First-principles data

A surface Y atom (bonded to 6 O; 1.6 Å below the surface's top heavy atom; one of 13 alike) of hydroxylated (111)-oriented slab of bixbyite Y2O3 with 3.1 bridged OH groups per nm² was studied in r2SCAN ΔSCF on r2SCAN+rVV10 geometries (remark: its lab check passed, but had no case like this; less sure for a transition metal in a compound), where its Y 3d5/2 BE shift from the substrate signal equals 0.40 eV, its Y 3d5/2 CLS in the initial-state approximation, relative to the substrate peak equals 0.40 eV and its final-state (screening) contribution to the Y 3d5/2 binding energy shift from the substrate line equals 0.00 eV.